Simulation summary

Task: estimate the a mean-field microkinetic model on rev-vdW-DF2 (worse than guessing on published processes) result for thermal atomic layer deposition of Rh on Rh(211) from Rh(CH2CHCH2)3 and NH3, with Rh(CH2CHCH2)3 dosed first (doses: 10 Pa for 2 s then 100 Pa for 10 s, with 5 s purges) (remark: this model missed its lab check; every site acts as a step edge in the model; the precursor already loosens a ligand as it lands; the model has no sink for the precursor's carbon, so any that stays limits growth; no growth of Rh, with solid C favoured; that may be false, as this functional puts deposition too far uphill; not yet steady).
Answer: net Rh growth per cycle (200 °C) 0.032 atoms/nm²